| Formula | Space group | Functional | Result |
|---|---|---|---|
| YAg2Te3 | C2/m | r²SCAN+rVV10 | average Ag Bader charge 0.06 e; average Y Bader charge 1.80 e; average Te Bader charge -0.64 e |
| Sc6Ni2Cu | Immm | r²SCAN | average Sc Bader charge 1.10 e; average Ni Bader charge -2.08 e; average Cu Bader charge -2.47 e |
| AmBr6Li3 | C2, #5 | r²SCAN+rVV10 | average Li Bader charge 0.91 e; average Am Bader charge 1.88 e; average Br Bader charge -0.77 e |
| Ge2NdPd | Cmcm, #63 | r²SCAN | average Nd Bader charge 1.59 e; average Pd Bader charge -0.87 e; average Ge Bader charge -0.36 e |
| Tl2CaO2 | R-3m | r²SCAN+rVV10 | average Tl Bader charge 0.56 e; average Ca Bader charge 1.54 e; average O Bader charge -1.33 e |
| YPt2Si2 | Fmmm | r²SCAN | average Y Bader charge 1.79 e; average Pt Bader charge -1.36 e; average Si Bader charge 0.47 e |
| NaO12Ra4Sb3 | Im-3m, #229 | r²SCAN | average Na Bader charge 0.89 e; average Ra Bader charge 1.64 e; average Sb Bader charge 2.94 e; average O Bader charge -1.35 e |
| AlCo4Sc | F-43m, #216 | r²SCAN | average Sc Bader charge 1.51 e; average Co Bader charge -0.62 e; average Al Bader charge 0.98 e |
| Ba2BiNbO6 | R-3, #148 | r²SCAN | average Ba Bader charge 1.59 e; average Bi Bader charge 1.93 e; average Nb Bader charge 2.84 e; average O Bader charge -1.33 e |
| C10H13N2O7Re | P-1, #2 | r²SCAN+rVV10 | average N Bader charge -1.17 e; average H Bader charge 0.22 e; average Re Bader charge 1.59 e; average C Bader charge 0.66 e; average O Bader charge -1.24 e |
| AgO4Te | P2_1/c, #14 | r²SCAN | average Ag Bader charge 1.12 e; average Te Bader charge 3.42 e; average O Bader charge -1.14 e |
| FrVI3 | P63/mmc | r²SCAN+U+rVV10 | average Fr Bader charge 0.84 e; average V Bader charge 1.22 e; average I Bader charge -0.69 e |
| Lu2O7V2 | P1, #1 | r²SCAN+U | average Lu Bader charge 2.24 e; average V Bader charge 2.14 e; average O Bader charge -1.25 e |
| AuLa7Pt4 | Cm, #8 | r²SCAN | average La Bader charge 1.38 e; average Pt Bader charge -1.98 e; average Au Bader charge -1.71 e |
| CrCmO4Cl | C2/m, #12 | r²SCAN | average Cr Bader charge 2.22 e; mean net Bader charge per curium atom 2.23 e; average Cl Bader charge -0.68 e; average O Bader charge -0.94 e |
| AgFeZn2 | R-3m, #166 | r²SCAN | average Fe Bader charge 0.08 e; average Ag Bader charge -0.18 e; average Zn Bader charge 0.05 e |
| AgTeBr4 | Cccm | r²SCAN+rVV10 | average Ag Bader charge 0.52 e; average Te Bader charge 1.03 e; average Br Bader charge -0.39 e |
| Al3CoY2 | R-3m, #166 | r²SCAN | average Y Bader charge 1.44 e; average Co Bader charge -1.27 e; average Al Bader charge -0.54 e |
| Ra2YMoO6 | Immm | r²SCAN+U | average Ra Bader charge 1.61 e; average Y Bader charge 2.20 e; average Mo Bader charge 2.65 e; average O Bader charge -1.35 e |
| F5FrK2Pd | P4/mbm, #127 | r²SCAN | average Fr Bader charge 0.92 e; average K Bader charge 0.89 e; average Pd Bader charge 1.04 e; average F Bader charge -0.75 e |
| Br7ClNb3 | P3m1, #156 | r²SCAN+rVV10 | average Nb Bader charge 1.47 e; average Br Bader charge -0.54 e; average Cl Bader charge -0.61 e |
| AlNi2Y2 | C2/c, #15 | r²SCAN | average Y Bader charge 1.51 e; average Ni Bader charge -1.66 e; average Al Bader charge 0.29 e |
| Zr5RuCu4 | P4/mmm | r²SCAN | average Zr Bader charge 1.32 e; average Ru Bader charge -1.64 e; average Cu Bader charge -1.24 e |
| Hf6BSb2 | P-62m | r²SCAN | average Hf Bader charge 0.94 e; average B Bader charge -2.00 e; average Sb Bader charge -1.81 e |